First-principles data

Calculations on Sc6O (P-31m) with r2SCAN yield a B0 of 73 GPa.
Calculations on K2NiF4-type Eu2TiO4 with r2SCAN yield a B0 of 153 GPa.
With r2SCAN+D4, we obtain for 2H-tungsten(IV) telluride a B0 of 38 GPa.
With r2SCAN, we obtain for Sr2SF2 (P-3m1) a B0 of 62 GPa.